Computed values

Formula	Space group	System	Functional	Mean electron effective mass [m_e]
ZnGa2SnN4	Pm	-	r2SCAN	0.11
RnF3	P21/c	same cell size and shape as XeF3	r²SCAN+D3(BJ)	1.38
C4H3F2N	Pbca	-	r²SCAN+D3(BJ)	0.66
SnAsS3	R-3	-	LDA	0.43